Simulation summary

substitutional F at the O site in amorphous InGaZnO$_4$, at an O site originally bonded to Ga at 1.85 Å, Zn at 2.05 Å, In at 2.16 Å, In at 2.55 Å | DD-PBE0 (remark: a learned potential made the glass; not checked against measurements; one site in one model) | E$_c$ − ε(-/+): -0.32 eV